At the rev-vdW-DF2 level, Ca<sub>6</sub>PtAg [Amm2] shows a formation energy per atom of -0.39 eV/atom.

According to DFT (r2SCAN), Al<sub>6</sub>P<sub>3</sub>AsSb<sub>2</sub> [P3m1] has a formation energy per atom of -0.50 eV/atom.

At the hybrid DFT (HSE06) level, LaIrAs<sub>2</sub> [R-3m] (remark: doubtful: it includes the strain energy of another functional's geometry) shows a formation energy per atom of -1.12 eV/atom.

According to vdW-DF2, Zr<sub>2</sub>ZnGa<sub>3</sub> [R-3m] has a formation energy per atom of -0.25 eV/atom.

At the DFT (LDA) level, ordered CuIn<sub>0.5</sub>Ga<sub>0.5</sub> [P4/mmm] (remark: doubtful: it includes the strain energy of another functional's geometry) shows a formation energy per atom of 0.08 eV/atom.

At the DFT (r2SCAN) level, Fr<sub>2</sub>KAsH<sub>2</sub>F<sub>4</sub> [I4/mmm] shows a formation energy per atom of -1.75 eV/atom.

According to SCAN+rVV10, ordered Mg<sub>0.5</sub>Zn<sub>0.25</sub>Cd<sub>0.25</sub>Se [I-4] has a formation energy per atom of -1.06 eV/atom.

According to DFT (PBEsol), TiBaN₂ [#129] has a formation energy per atom of -1.42 eV/atom.

According to DFT (PBEsol), PdSe<sub>6</sub>Br<sub>2</sub> [P-1] (remark: doubtful: it includes the strain energy of another functional's geometry) has a formation energy per atom of -0.14 eV/atom.

According to AM05, V<sub>6</sub>Mo<sub>3</sub>MnCr<sub>2</sub> [Cmmm] (remark: doubtful: it includes the strain energy of another functional's geometry) has a formation energy per atom of -0.11 eV/atom.

According to RPA@r2SCAN, Ti<sub>2</sub>PdB<sub>2</sub> [Cmmm] has a formation energy per atom of -0.83 eV/atom.

At the PET-OMat-S (machine-learned potential) level, Hf2CSb [R-3m] shows a formation energy per atom of -0.72 eV/atom.